3C-silicon carbide (F-43m, no. 216), V(C) defect, 3C polytype, charge +1, spin 1/2, about Cs symmetry, nucleus: Si with 4 C at 1.88 to 1.89 Å, 3.03 Å from the atom with the most spin, mean of 4 alike by r2SCAN on HSE06 geometries → integrated spin magnetization in the atom's Voronoi volume 0.009 electrons
silicon (Si), B(Si)–Au(Si) pair, charge 0, spin 1, about C1 symmetry, nucleus: Si with 4 Si at 2.35 to 2.39 Å, 3.6 Å from the atom with the most spin by HSE (remark: the ground state is unsure) → integrated spin magnetization in the atom's Voronoi volume 0.046 electrons, s-orbital spin population in the atom's PAW sphere 0.004 electrons, N_p↑ − N_p↓ in the atom's PAW sphere 0.019 electrons, atomic d spin population ρ_d (PAW sphere) 0.001 electrons
monoclinic HfO2 (P21/c), Co on Hf's site, charge +2, spin 3/2, about C1 symmetry, nucleus: Co with 6 O at 1.84 to 1.97 Å, part of the defect and with the most spin by DD-PBE0 on HSE06 geometries (remark: a lower, rearranged state exists; the ground state is unsure) → integrated spin magnetization in the atom's Voronoi volume 1.055 electrons